DFT results

At the B2GP-PLYP-D3(BJ)//ωB97X-D3(BJ) level, F⁺ fragment ion production via e⁻ + PF2 → PF + F⁺ + 2e⁻ in the gas phase (remark: not checked against measurements) shows a thermochemical threshold energy at 0 K of 22.42 eV. At the RPBE level, AlZr3 (space group #221) (remark: not checked against measurements) shows a Schottky defect formation energy per formula unit (defects far apart) of 8.03 eV, an antisite pair formation energy (defects far apart) of 1.58 eV and a Al Frenkel pair formation energy (defects far apart) of 5.83 eV. At the r2SCAN+rVV10 level, the reaction SiCl2(g) + Cl* → SiCl3* (insertion in a surface bond) at a surface Si atom on Cl/Si(001)-(2×1) with ε∥ = −3.0% (2.22 nm² cell) shows a zero-point correction to the activation barrier (from the adsorbed state) of 0.01 eV, a zero-point correction to the transition-state energy (relative to the separated reactants) of 0.02 eV, a zero-point correction to the adsorption energy before reaction of 0.01 eV and a zero-point correction to the reaction energy (from the separated reactants to the product) of 0.07 eV. At the optB88-vdW//rev-vdW-DF2 level, SiI2 adsorbed on Si-terminated ZrSi2(021) (axes c < a < b) (remark: the same calculation in rev-vdW-DF2 missed its lab check on binding energies) shows a harmonic free energy of adsorption at 10 Pa (200 °C) of -1.09 eV, a harmonic free energy of adsorption at 10 Pa (300 °C) of -0.82 eV and a harmonic free energy of adsorption at 10 Pa (400 °C) of -0.56 eV. According to PBE0-D3(BJ)//ωB97X-D3(BJ), the gas-phase dissociative ionization e⁻ + AlF3(NHMe2) → AlF3⁺ + HNMe2 + 2 e⁻ (remark: not checked against measurements) has a thermochemical threshold energy at 0 K of 15.89 eV. According to BEEF-vdW on rescaled rev-vdW-DF2 geometries, C substituting for one Si atom at a depth of 0.5 Å in Si-terminated tetragonal WSi2(112) (C relaxes off the site) (remark: the same calculation in rev-vdW-DF2 missed its lab check on pure metals) has a substitution energy (C taken from gaseous CH4 minus 2 H2, Si returned to solid Si) of 3.19 eV and a segregation energy (from the like site 4.4 Å deep, negative if this site is favored) of -1.45 eV. At the DFT (r2SCAN) level, substitutional silicon on the nitrogen site in TaN (tantalum mononitride) (space group #187) (rich limits set by the pure elements or spontaneous vacancies, ignoring other compounds) (remark: not checked against measurements; may not be converged with the cell's size) shows a solution energy (Ta-rich, Si from bulk Si) of 3.56 eV and a solution energy (N-rich, Si from bulk Si) of 6.22 eV. At the DD-RSH-CAM level, substitutional rhodium on the lanthanum site in A-lanthana (remark: less sure for a partly filled d or f shell; r2SCAN misplaces the host's 4f levels; a charge may not be stable; the host's gap may be too wide) shows a transition level above valence band (+2/+1) of 1.70 eV, a transition level below conduction band (+2/+1) of 4.59 eV, a transition level above valence band (+1/0) of 1.90 eV and a transition level below conduction band (+1/0) of 4.38 eV. According to ωB97M-V//r2SCAN+rVV10, the reaction AlI2* + F* + SiI4(g) → AlI3* + SiFI3(g) at a top Al atom (originally bonded to 2 O and 2 F) on a-Al2O3 with an areal fluorine density of 7.2×10¹⁴ cm⁻² (1.11 nm² cell) (remark: not checked against measurements; a state may be metastable; one patch of a glass that a learned potential made; the surface is metastable, as it has a lower form) has a reaction energy of the ligand's uptake of 0.71 eV. According to r2SCAN + a Boltzmann size-effect model, LiPd (space group #187) (averaged over orientations, single crystal with fully diffuse surfaces) (remark: not checked against measurements; its bulk resistivity comes from a calculation that missed its lab check) has a thin-film resistivity at 295 K (5 nm thick) of 20.3 μΩ cm, a thin-film resistivity at 295 K (10 nm thick) of 13.1 μΩ cm, a thin-film resistivity at 295 K (20 nm thick) of 8.99 μΩ cm and a thin-film resistivity at 295 K (50 nm thick) of 6.27 μΩ cm. At the r2SCAN+rVV10 level, the reaction Si-CH3 + CH3OH → Si-OCH3 + CH4 of one molecule with one Si-CH3 bond in hydrogenated amorphous SiCN with 39 atomic percent hydrogen (simulated as Si36N22C28H54) (at one 1.87 Å bond picked for a low transition state, with the attacked Si bonded to 2 N and 2 C, and the leaving C to 3 H and 1 Si at angles of 109°, 110° and 114° to the bond, with the molecule beside it, before it reacts) (remark: the glass is a bond-switching model) shows a Bader charge of the attacked Si of 2.91 e, a Bader charge of the leaving C of -0.73 e, a Bader charge of the molecule's O of -1.22 e and a Bader charge of the transferred H of 0.62 e. At the RPBE on rescaled r2SCAN geometries level, the N-N pair (interstitial N) in Ru (ruthenium metal) (space group #194) (96-site supercell) (remark: not checked against measurements; may not be converged with the k-mesh) shows a binding energy (of the most stable configuration found, positive if they attract) of 0.026 eV. According to r2SCAN+rVV10, a free-standing (001) film of 6 cation layers cut from monoclinic (P21/c) ZrO2 (with 2 H2O taken up on each face per 27 Å² cell) (remark: not checked against measurements; sensitive to the arrangement of H) has a magnitude of the difference between its faces' vacuum levels of 0.01 eV and a change in ionisation energy from the bare film (from the bulk band edge, mean of both faces) of -1.23 eV. According to hybrid DFT (HSE06), O-vacancy defect in amorphous InGaZnO4 (mean over 8 sites with 1 In + 1 Ga + 1 Zn around the O site) (remark: a learned potential made the glass; probably too shallow; leaves out levels buried in the valence band; some of its traps are shallow in r2SCAN, and may ionise in a larger cell) has a filled Kohn-Sham defect level relative to the conduction band minimum (charge 0) of -1.33 eV. At the harmonic transition-state theory on RPBE//rev-vdW-DF2 level, the reaction SiHF3* → SiF3* + H* on Si/Ti-terminated Ti5Si3(0001) (remark: its magnetic state may differ from rev-vdW-DF2's; the program warned about an electronic state; the barrier may be too low, as DFT didn't follow the whole path; it probably has a faster way to split) shows a log10 of the backward rate constant in s⁻¹ (300 °C, per site at unit coverages) of 1.9 and a log10 of the reaction probability per collision from the gas (300 °C) of 0.0. At the DFT (r2SCAN) level, substitutional iridium on the silicon site in beta-silicon nitride (net spin 1 μB at charge 0 and 2 μB at charge -1) (remark: the spin is unsure; such barriers missed their lab check, and real ones can be far lower) shows a Marcus capture barrier (electron capture at charge 0) of 1.53 eV and a Marcus capture barrier (hole capture at charge -1) of 0.90 eV.